Al5GaN6, film, in (10-10) orientation,, about 9 Å thick ({11-20} on the underlying hexagonal axes); optB88-vdW; ionization potential (IP): 6.01 eV
MoSeTe (R3m); DFT-LDA; hole effective mass (harmonic mean over directions): 0.946 m_e
NbSiC2 (R3m), neutral interstitial Cu atom (Cu_i), 28-atom cell; DFT (PBE); maximum host-atom displacement: 0.659 Å
NbMoS4 (P-6m2); PBE+D3(BJ); cell length a: 3.224 Å; c-axis length: 11.94 Å
NbVN2 (P3m1), (11-20) face, 6.2 Å film; PET-MAD-S 1.6 (machine-learned potential); surface energy γ: 1.68 J m⁻²
Si2CGe (R3m), neutral interstitial F atom (F_i), 28-atom cell, from the pure elements; PET-MAD-S 1.6 (machine-learned potential); defect formation energy: -3.60 eV
CrFe2 (P-3m1), (10-10) face, 13.7 Å film; PET-OMat-S (machine-learned potential); surface energy γ: 2.86 J m⁻²
Li2NbAsO6 (R3), P incorporated on the As sublattice (P_As), 1 in 4; HSE06@PBE; theoretical largest energy gap near the Fermi level: 4.578 eV; theoretical gap between the highest occupied and lowest unoccupied levels: 4.578 eV